Simulation summary

| crystal | case | theory | remark | E$_{seg}$,min (from a substitutional site in bulk Al$_3$Sc, negative if bound) [eV] |
|---|---|---|---|---|
| Σ5 (210)[001] symmetric tilt CSL boundary in L1₂ Al$_3$Sc with Al substituted by Co | 1 solute atom per 1.12 nm² | r2SCAN | not checked against measurements | -0.93 |